DFT results

Crystal & Symmetry & Case & Functional & Remark & Result \\
\hline
trigonal HfN$_3$SiZr & P3m1 & - & SevenNet-l3i5 (machine-learned potential) & - & Voigt–Reuss–Hill shear modulus 106.2 GPa; polycrystalline Young's modulus (Hill) 275.6 GPa; elastic constant C$_{11}$ 353.4 GPa; elastic constant C$_{12}$ 130.4 GPa; elastic constant C$_{13}$ 173.1 GPa; elastic constant C$_{33}$ 390.7 GPa \\
orthorhombic LaSnZn & Ima2 & +1.6% uniaxial strain parallel to [010] & GGA-PBEsol & - & a 4.708 Å; unit-cell parameter b 8.154 Å; c-axis length 7.852 Å; density 7.117 g cm⁻³; average nearest-neighbor distance ⟨d$_{NN}$⟩ 2.832 Å; shortest center-to-vertex distance in the Zn coordination polyhedron 2.564 Å \\
tetragonal Al$_3$Pt & P4/mmm & using the CuAl$_3$ cell parameters & PET-OMat-S (machine-learned potential) & without LO-TO splitting & highest Γ-point phonon frequency 331 cm-1 \\
trigonal ordered Hf$_{0.4}$Zr$_{0.6}$S$_{1.4}$Se$_{0.6}$ & P3m1 & +3% equibiaxial strain in (0001) & LAK & - & hole effective mass m$_h$* harmonically averaged over directions 0.917 m_0 \\